DFT results

When decomposition of adsorbed Ru(PF2)(PF3)2 to adsorbed Ru(PF3)2 and adsorbed PF2 on the Ru(0001) surface is calculated with optB88-vdW//rev-vdW-DF2 (remark: the same calculation in rev-vdW-DF2 missed its lab check), the activation barrier from the adsorbed reactant is 0.69 eV.
When gaseous Co(CO)2(NO)(NCMe) (name: (acetonitrile)dicarbonyl(nitrosyl)cobalt) is calculated with r2SCAN-D4//ωB97X-D3(BJ) (remark: not checked against measurements), the vertical ionization energy is 7.36 eV and the adiabatic ionization energy is 7.24 eV.
When the gas-phase dissociative ionization e⁻ + B(NMe2) → B + NMe2⁺ + 2 e⁻ is calculated with ωB97M-V//ωB97X-D3(BJ) (remark: not checked against measurements; a ground state's spin is unsure; the ion is taken intact, though it has a lower isomer), the thermochemical threshold energy at 0 K is 14.07 eV.
We ran HSE on wurtzite-type GaN with calcium substituted on 8.33% and tin on 8.33% of the cation sites (cell and ions relaxed to zero stress, one Ga40Ca4Sn4N48 SQS cell, single ferroelectric domain) (remark: the same calculation in r2SCAN+rVV10 missed its lab check) and found that its piezoelectric constant d33 is 4.5 pm/V, its piezoelectric constant d31 is -2.1 pm/V, its piezoelectric constant d15 is -3.9 pm/V and its piezoelectric constant d33,f of a clamped film (along c) is 3.20 pm/V.
When the reaction SiH3CH3(g) → SiH2CH3* + H* (dissociative adsorption) at two neighbouring top atoms (bare Si and bare Si) on Si(111) surface with its remaining dangling bonds terminated by H (slab model with a 1.15 nm² lateral cell) is calculated with transition-state theory on HSE06-D3(BJ)//r2SCAN+rVV10 (remark: r2SCAN+rVV10 missed its lab check on barriers), the log10 of the rate of crossing the barrier in s⁻¹ (from the gas at 1 Torr, per free site, 400 °C) is 3.3, the log10 of the rate of crossing the barrier in s⁻¹ (from the gas at 1 Torr, per free site, 600 °C) is 3.0, the log10 of the rate of crossing the barrier in s⁻¹ (from the gas at 1 Torr, per free site, 800 °C) is 2.9, the log10 of the rate of crossing the barrier in s⁻¹ (from the gas at 1 Torr, per free site, 1000 °C) is 2.9, the log10 of the rate constant of crossing the barrier in s⁻¹ (from the adsorbed state, 400 °C) is 10.7 and the log10 of the rate constant of crossing the barrier in s⁻¹ (from the adsorbed state, 600 °C) is 11.0.
We ran PBE0-D3(BJ) on the gas-phase reaction Ni(Me-amd)2 → Ni(CH3NC(CH3)NCH2) + HMe-amd (HMe-amd: N,N'-dimethylacetamidine, Me-amd: N,N'-dimethylacetamidinate) (remark: the same calculation in ωB97M-V missed its lab check on main-group barriers; the saddle lies below the separated products; a bond opens before this saddle, over an unknown barrier) and found that its activation enthalpy at 298 K (one step) is 211.3 kJ/mol and its activation entropy at 298 K and 1 bar (one step) is -15 J/(mol K).
When a Ga atom (bonded to 4 O; 3.02 Å from the defect) at an O vacancy (charge +2; the missing O was bonded to 1 In, 1 Ga and 2 Zn; nearest metals In at 2.4 Å, Zn at 2.5 Å, Zn at 2.8 Å, Ga at 3.0 Å and Ga at 3.3 Å) in amorphous 1:3:2 indium-gallium-zinc oxide is calculated with r²SCAN (remark: such values missed their lab check; a learned potential made the glass), the quadrupole coupling C_Q of ⁷¹Ga is 22.5 MHz and the field-gradient asymmetry η is 0.58.
When the aqueous reaction H2O + Si(SiH3)(OSiH3)3 → Si(OH)(OSiH3)3 + SiH4 (undissociated molecules at 1 mol/L in pure water, no explicit solvent) is calculated with r2SCAN-D4/SMD//B3LYP-D4 (remark: checked against only a few measurements), the Gibbs energy of reaction at 25 °C is -121.0 kJ/mol.
When an ordered alloy with In on 1 of 6 Ga sites in GaN (P63mc) (wurtzite structure, neutral Ga5InN6 cell of symmetry P31m, in shear on (10-10) along [-12-10], other stresses relaxed) is calculated with r²SCAN, the volume change (at 1.4% shear strain) is 0.0 %, the volume change (at 3.5% shear strain) is 0.0 %, the volume change (at 7% shear strain) is -0.1 %, the volume change (at 10.5% shear strain) is -0.3 %, the volume change (at 14% shear strain) is -0.5 % and the volume change (at 17.5% shear strain) is -0.9 %.
We ran ωB97M-V//ωB97X-D3(BJ) on the gas-phase dissociation C2H3F⁺ → CH2=CF⁺ + H (parent molecule: fluoroethylene) (remark: not checked against measurements) and found that its dissociation energy at 0 K is 3.35 eV.
We ran GGA-PBEsol on (La, N) co-substituted perovskite SrTiO3 (1 La on Sr sites and 1 N on O sites per 4 formula units) (most favorable arrangement found, cell and ions relaxed, space group P1, pseudo-cubic axes with a ≤ b ≤ c, monodomain fixed-strain response at 0 K) (remark: the same calculation in r2SCAN+rVV10 missed its lab check; the cell is polar, so this may be a frozen ferroelectric's response; omits the quantum motion that keeps real SrTiO3 non-polar) and found that its permittivity between fields of ±1 MV/cm (along a) is 168, its polarization induced by 1 MV/cm (along a, in the stiffer sense) is 11.96 μC/cm², its energy density stored at 1 MV/cm (along a, in the stiffer sense) is 5.04 J/cm³, its polarization induced by 1 MV/cm (along a, in the softer sense) is 17.65 μC/cm² and its energy density stored at 1 MV/cm (along a, in the softer sense) is 7.25 J/cm³.
We ran r2SCAN+rVV10 on the reaction [C6H4N3]* + Hf(NMe2)4 → NMe2* + [C6H4N3]Hf(NMe2)3 (Hf(NMe2)4 = tetrakis(dimethylamido)hafnium) at a full inhibitor layer of benzotriazole (bound by benzotriazole + NH2* → C6H4N3* + NH3; 3.4 per nm²) on NH2/NH-terminated amorphous Si3N4 (4.3 NH2/nm², 4.3 NH/nm²) (1.16 nm² of surface per supercell) (remark: not checked against measurements; from a constrained structure, not a true saddle; its edge-sharing tetrahedra may be unusually reactive; one patch of a glass that a learned potential made; the slab has a lower form) and found that its transition-state energy (relative to the separated reactants) is 2.46 eV and its activation barrier (from the adsorbed state) is 3.20 eV.